GGA-PBEsol predicts that cubic LiMn₃Pt₄Sn₄ in P4̄3m, #215 has a magnetic moment per atom of 0.92 μB per atom.

HSE predicts that monoclinic Ca₂Mn₂VO₈ in C2, #5 has a magnetic moment per atom of 0.54 μB per atom.

GGA-PBEsol predicts that a (112̄0) slab of RhCo₃Pt (around 8 Å in thickness) has a magnetic moment per atom of 1.22 μB per atom.

PBEsol+SOC gives tetragonal NiAu in P4/nmm, #129 (remark: doubtful: the k-mesh, or the interpolation on it, may be too coarse) a magnetic moment per atom of 0.21 μB per atom.

r²SCAN predicts that a (101̄0) slab of LaRuZn (about 12 Å thick, orientation given in the ordered crystal's axes, with neodymium in place of the outermost lanthanum) has a magnetic moment per atom of 0.36 μB per atom.

GGA-PBEsol predicts that the rhombohedral Pt₃Ni₅(112̄0) surface in R3m, #160 (6.6 Å thick film) has a magnetic moment per atom of 0.58 μB per atom.

HSE gives tetragonal Mn₂AlSi in I4/mmm, #139 a magnetic moment per atom of 1.55 μB per atom.

GGA-PBEsol predicts that the (100) surface of LiFeCl4 in I-4 (5.6 Å film) has a magnetic moment per atom of 0.83 μB per atom.